First-principles data

Crystal, System, Theory, Remark, Result
aqueous cleavage of the Si-N bond of Si(NH2)2-NH in the ring Si(NH2)2NH(SiH2NH)2 (a cluster model of silicon nitride) by water, "associative route in pure H₂O, 3 explicit waters in addition to the reactants", PBE0-D3(BJ)/SMD//B3LYP-D4, this method missed its lab check; the change with temperature is unreliable; ωB97M-V's Si-N barriers are far below those from measured etch rates, common logarithm of the transition-state theory (TST) rate per bond per second in pure water at 80 °C 0.6; common logarithm of the transition-state theory (TST) rate per bond per second in pure water at 160 °C 1.3
cleavage of the Si–O bond in the borosilicate glass model cluster Si(OH)₃–OB(OH)₂ by aqueous HF in the presence of H₃O⁺, "3 more waters included explicitly, 1 mol dm⁻³ etchant with its components already associated, proceeds associatively", PBE0-D3(BJ)/SMD//B3LYP-D4, this method missed its lab check; the change with temperature is unreliable, log10 of the reaction rate per bond in 1/s from the Eyring equation at 80 °C with the preassociated etchant complex at 1 M 2.7
the aqueous cleavage of the Si-O bond of Si(OSiH3)(OH)F-OSiH3 (a cluster model of SiO2) by HF2⁻, "3 further explicit waters, etchant at 1 mol/L, associative path", r2SCAN-D4/SMD//B3LYP-D4, this method missed its lab check; the change with temperature is unreliable, per-bond log10 TST rate (rate in s⁻¹) for 1 M etchant at T = 80 °C 5.8
"SiF₃-N(SiH₃)₂ + 2 HF reaction in water (Si–N cleavage, silicon nitride cluster model)", "3 more waters included explicitly, 1 mol dm⁻³ etchant with its components already associated, proceeds associatively", LC-ωPBE-D3(BJ)/SMD//B3LYP-D4, this method missed its lab check; the change with temperature is unreliable; ωB97M-V's Si-N barriers are far below those from measured etch rates, log10 of the reaction rate per bond in 1/s from the Eyring equation at 80 °C with the preassociated etchant complex at 1 M 4.9
aqueous-phase reaction of HF₂⁻ with SiH₂F-SiH₃ (Si cluster model) that breaks the Si-Si bond, "3 additional explicit water molecules, 1 M etchant, associative mechanism", r2SCAN-D4/SMD//B3LYP-D4, this method missed its lab check; the change with temperature is unreliable, per-bond log10 TST rate (rate in s⁻¹) for 1 M etchant at T = 80 °C 1.9
the aqueous cleavage of the Si-C bond of SiF3-CH3 (a cluster model of a low-k organosilicate) by OH⁻, "4 further explicit waters, etchant at 1 mol/L, associative path", PBE0-D3(BJ)/SMD//B3LYP-D4, this method missed its lab check; the change with temperature is unreliable, per-bond log10 TST rate (rate in s⁻¹) for 1 M etchant at T = 80 °C -7.1
the aqueous oxidation of the Ge-Si bond of Ge(OSiH3)3-SiH3 (a cluster model of SiGe under its native oxide) by peracetic acid, "3 further explicit waters, etchant at 1 mol/L, multistep oxidation", r2SCAN-D4/SMD//B3LYP-D4, this method missed its lab check; the change with temperature is unreliable; ωB97M-V's barriers for Ge and SiGe are far above those from measured etch rates, per-bond log10 TST rate (rate in s⁻¹) for 1 M etchant at T = 80 °C 5.8
aqueous-phase reaction of OH⁻ with SiH₂(OH)-Si(SiH₃)₃ (Si cluster model) that breaks the Si-Si bond, "3 additional explicit water molecules, 1 M etchant, associative mechanism", r2SCAN-D4/SMD//B3LYP-D4, this method missed its lab check; the change with temperature is unreliable, per-bond log10 TST rate (rate in s⁻¹) for 1 M etchant at T = 80 °C 4.1
"Si(OH)F₂–CH₃ + HF (aqueous Si–C cleavage, low-k organosilicate cluster model)", "3 additional explicit water molecules, 1 M etchant, associative mechanism", PBE0-D3(BJ)/SMD//B3LYP-D4, this method missed its lab check; the change with temperature is unreliable, per-bond log10 TST rate (rate in s⁻¹) for 1 M etchant at T = 80 °C -10.1
aqueous oxidation of the Si-Si bond of SiH-Si under the dimer of a nine-atom cage cut from Si(100) and capped with H (a cluster model of silicon) by HO2⁻, "extra explicit H2O: 3, etchant: 1 mol/L, reaction type: multistep oxidation", LC-ωPBE-D3(BJ)/SMD//B3LYP-D4, this method missed its lab check; the change with temperature is unreliable, per-bond log10 TST rate (rate in s⁻¹) for 1 M etchant at T = 80 °C 0.3
"Si-O bond breaking by H2O, with assistance from H₃PO₄, in the water-solvated SiF₃-OSiH₃ cluster model of SiO₂", "3 additional explicit water molecules, 1 M etchant, associative mechanism", ωB97M-V/C-PCM//B3LYP-D4, this method missed its lab check; the change with temperature is unreliable, per-bond log10 TST rate (rate in s⁻¹) for 1 M etchant at T = 80 °C 3.5; per-bond log10 TST rate (rate in s⁻¹) for 1 M etchant at T = 160 °C 3.4
the aqueous cleavage of the Si-C bond of Si(CH3)3-CH3 (a cluster model of a low-k organosilicate) by OH⁻, "3 further explicit waters, etchant at 1 mol/L, direct path with no adduct", DLPNO-CCSD(T)/CBS//B3LYP-D4 plus ωB97M-V/SMD solvation, "this method missed its lab check; the change with temperature is unreliable; B3LYP-D4 and ωB97M-V disagree, so the saddle may be misplaced", per-bond log10 TST rate (rate in s⁻¹) for 1 M etchant at T = 80 °C -14.8
splitting of the Si–Si bond of the SiGe model cluster Si(GeH₃)(SiH₃)(OH)-SiH₃ in water with OH⁻ as the etching species, "3 additional explicit water molecules, 1 M etchant, associative mechanism", r2SCAN-D4/SMD//B3LYP-D4, this method missed its lab check; the change with temperature is unreliable, per-bond log10 TST rate (rate in s⁻¹) for 1 M etchant at T = 80 °C 4.1
the aqueous cleavage of the Si-N bond of Si(NH2)3-NHSi(NH2)3 (a cluster model of silicon nitride) by acid hydrolysis with H3O⁺, "3 further explicit waters, etchant at 1 mol/L, associative path", LC-ωPBE-D3(BJ)/SMD//B3LYP-D4, "this method missed its lab check; the change with temperature is unreliable; probably overstates the barrier, as another protonated group would leave first; another path, with a much lower barrier, may be taken instead; ωB97M-V's Si-N barriers are far below those from measured etch rates", per-bond log10 TST rate (rate in s⁻¹) for 1 M etchant at T = 80 °C 4.7; per-bond log10 TST rate (rate in s⁻¹) for 1 M etchant at T = 160 °C 6.3
acid-mediated hydrolysis of the boron–fluorine bond of the [B(OH)₃–F]⁻ ion by H₃O⁺ in aqueous medium, "with 3 extra water molecules treated explicitly, 1 mol L⁻¹ etchant, via a dissociative pathway", LC-ωPBE-D3(BJ)/SMD//B3LYP-D4, this method missed its lab check; the change with temperature is unreliable, per-bond log10 TST rate (rate in s⁻¹) for 1 M etchant at T = 80 °C 6.0; per-bond log10 TST rate (rate in s⁻¹) for 1 M etchant at T = 160 °C 5.5
HF₂⁻ attack in water that cleaves the Ge–O bond of Ge(OH)₃-OSiH₃ (a molecular model of SiGe oxide), "3 additional explicit water molecules, 1 M etchant, associative mechanism", r2SCAN-D4/SMD//B3LYP-D4, this method missed its lab check; the change with temperature is unreliable, per-bond log10 TST rate (rate in s⁻¹) for 1 M etchant at T = 80 °C 7.6
the aqueous cleavage of the Sn-O bond of Sn(CH3)(OH)2-OSn(OH)2CH3 (a cluster model of a tin-oxo resist) by HCl, "3 further explicit waters, etchant at 1 mol/L, its parts already together, a path on which the metal first binds the new group", r2SCAN-D4/SMD//B3LYP-D4, "this method missed its lab check; the change with temperature is unreliable; the metal has fewer neighbors than in many solids, so may react far more easily than its film; the metal may hold too few waters; ωB97M-V's barriers on metals are below measured ones; forms with a further bridge, which can be much lower, were left out", log10 of the reaction rate per bond in 1/s from the Eyring equation at 80 °C with the preassociated etchant complex at 1 M 8.9
"aqueous Si(OH)₃-CH₂SiH₃ + HF₂⁻ reaction (Si-C bond broken, SiC or SiCO cluster model)", "6 additional explicit water molecules, 1 M etchant, associative mechanism", PBE0-D3(BJ)/SMD//B3LYP-D4, this method missed its lab check; the change with temperature is unreliable, per-bond log10 TST rate (rate in s⁻¹) for 1 M etchant at T = 80 °C -9.9
"the aqueous cleavage of the Zn-O bond of Zn(OH)(H2O)2-OZn(OH)(H2O)2 (a cluster model of an oxide of In, Ga, Zn or Sn, such as IGZO or ITO) by NH2OH (by its O)", "3 further explicit waters, etchant at 1 mol/L, a path on which the metal first binds the new group", LC-ωPBE-D3(BJ)/SMD//B3LYP-D4, "this method missed its lab check; the change with temperature is unreliable; the metal has fewer neighbors than in many solids, so may react far more easily than its film; the metal may hold too few waters; ωB97M-V's barriers on metals are below measured ones; forms with a further bridge, which can be much lower, were left out", per-bond log10 TST rate (rate in s⁻¹) for 1 M etchant at T = 80 °C 5.7
aqueous-phase scission of the aluminum–oxygen bond in AlF₂(H₂O)-OAl(OH)₂(H₂O) (a molecular model for Al₂O₃) by the HF₂⁻ ion, "explicit solvation by 3 further H2O, 1 mol dm⁻³ etchant, mechanism in which the metal first coordinates the new ligand", r2SCAN-D4/SMD//B3LYP-D4, "this method missed its lab check; the change with temperature is unreliable; the metal has fewer neighbors than in many solids, so may react far more easily than its film; the metal may hold too few waters; ωB97M-V's barriers on metals are below measured ones; forms with a further bridge, which can be much lower, were left out", per-bond log10 TST rate (rate in s⁻¹) for 1 M etchant at T = 80 °C 8.6
Si–C cleavage reaction of Si(OH)F₂-CH₂SiH₃ (a cluster modeling SiC or SiCO) with HF in water, "3 additional explicit water molecules, 1 M etchant, associative mechanism", DLPNO-CCSD(T)/CBS//B3LYP-D4 plus ωB97M-V/SMD solvation, this method missed its lab check; the change with temperature is unreliable, per-bond log10 TST rate (rate in s⁻¹) for 1 M etchant at T = 80 °C -11.7
the aqueous cleavage of the Ge-Ge bond of GeF3-GeH3 (a cluster model of germanium) by HF, "3 further explicit waters, etchant at 1 mol/L, associative path", r2SCAN-D4/SMD//B3LYP-D4, this method missed its lab check; the change with temperature is unreliable; ωB97M-V's barriers for Ge and SiGe are far above those from measured etch rates, per-bond log10 TST rate (rate in s⁻¹) for 1 M etchant at T = 80 °C -11.5
"reaction Si(SiH₃)F₂-SiH₃ + HF (Si-Si cleavage, aqueous, Si cluster model)", "6 additional explicit water molecules, 1 M etchant, associative mechanism", PBE0-D3(BJ)/SMD//B3LYP-D4, "this method missed its lab check; the change with temperature is unreliable; B3LYP-D4 and ωB97M-V disagree, so the saddle may be misplaced", per-bond log10 TST rate (rate in s⁻¹) for 1 M etchant at T = 80 °C -1.4
the aqueous cleavage of the Si-O bond of Si(OH)2-O in the ring Si(OH)2O(Si(OH)2O)2 (a cluster model of strained SiO2) by HF with H3O⁺, "3 further explicit waters, etchant at 1 mol/L, its parts already together, associative path", ωB97M-V/C-PCM//B3LYP-D4, this method missed its lab check; the change with temperature is unreliable, log10 of the reaction rate per bond in 1/s from the Eyring equation at 80 °C with the preassociated etchant complex at 1 M 3.5
the aqueous oxidation of the Si-Si bond of SiH2(OH)-SiH2BH3⁻ (a cluster model of boron-doped silicon) by peracetic acid, "3 further explicit waters, etchant at 1 mol/L, multistep oxidation", r2SCAN-D4/SMD//B3LYP-D4, this method missed its lab check; the change with temperature is unreliable, per-bond log10 TST rate (rate in s⁻¹) for 1 M etchant at T = 80 °C -1.1
the aqueous cleavage of the Si-Si bond of Si(OH)3-SiH3 (a cluster model of silicon) by HF2⁻, "3 further explicit waters, etchant at 1 mol/L, associative path", DLPNO-CCSD(T)/CBS//B3LYP-D4 plus ωB97M-V/SMD solvation, this method missed its lab check; the change with temperature is unreliable, per-bond log10 TST rate (rate in s⁻¹) for 1 M etchant at T = 80 °C 3.0
the aqueous cleavage of the Si-N bond of Si(OH)2-NH in the ring Si(OH)2NH(SiH2NH)2 (a cluster model of silicon nitride) by F⁻, "3 further explicit waters, etchant at 1 mol/L, associative path", PBE0-D3(BJ)/SMD//B3LYP-D4, this method missed its lab check; the change with temperature is unreliable; ωB97M-V's Si-N barriers are far below those from measured etch rates, per-bond log10 TST rate (rate in s⁻¹) for 1 M etchant at T = 80 °C 1.5
aqueous-phase reaction of OH⁻ with GeH₂(GeH₃)-GeH₃ (Ge cluster model) that breaks the Ge-Ge bond, "direct reaction in 1 M etchant without forming an adduct, 3 extra explicit solvent waters", ωB97M-V/C-PCM//B3LYP-D4, this method missed its lab check; the change with temperature is unreliable; ωB97M-V's barriers for Ge and SiGe are far above those from measured etch rates, per-bond log10 TST rate (rate in s⁻¹) for 1 M etchant at T = 80 °C -3.6
the aqueous cleavage of the Si-O bond of Si(OH)-O at a bridgehead of the cage Si(OSiH2O)3SiH (a cluster model of SiO2) by acid hydrolysis with H3O⁺, "3 further explicit waters, etchant at 1 mol/L, associative path", ωB97M-V/C-PCM//B3LYP-D4, "this method missed its lab check; the change with temperature is unreliable; probably too high, as the hydronium must stay beside the bond", per-bond log10 TST rate (rate in s⁻¹) for 1 M etchant at T = 80 °C -3.1; per-bond log10 TST rate (rate in s⁻¹) for 1 M etchant at T = 160 °C -2.2
H₃PO₄-assisted hydrolysis of the Si–N bond in the silicon nitride cluster model Si(NH₂)₃-NHSiF₃ in aqueous solution, "3 additional explicit water molecules, 1 M etchant, associative mechanism", ωB97M-V/C-PCM//B3LYP-D4, "this method missed its lab check; the change with temperature is unreliable; probably overstates the barrier, as another protonated group would leave first; ωB97M-V's Si-N barriers are far below those from measured etch rates", per-bond log10 TST rate (rate in s⁻¹) for 1 M etchant at T = 80 °C -6.1; per-bond log10 TST rate (rate in s⁻¹) for 1 M etchant at T = 160 °C -2.6
the aqueous oxidation of the Si-C bond of SiF3-CH3 (a cluster model of a low-k organosilicate) by HO2⁻, "3 further explicit waters, etchant at 1 mol/L, multistep oxidation", ωB97M-V/C-PCM//B3LYP-D4, "this method missed its lab check; the change with temperature is unreliable; B3LYP-D4 and ωB97M-V disagree, so the saddle may be misplaced; probably too high, as this functional overestimates saddles with a long O-O bond", per-bond log10 TST rate (rate in s⁻¹) for 1 M etchant at T = 80 °C -7.4
the aqueous cleavage of the Si-H bond of SiF3-H by F⁻, "3 further explicit waters, etchant at 1 mol/L, associative path", LC-ωPBE-D3(BJ)/SMD//B3LYP-D4, this method missed its lab check; the change with temperature is unreliable, per-bond log10 TST rate (rate in s⁻¹) for 1 M etchant at T = 80 °C 1.9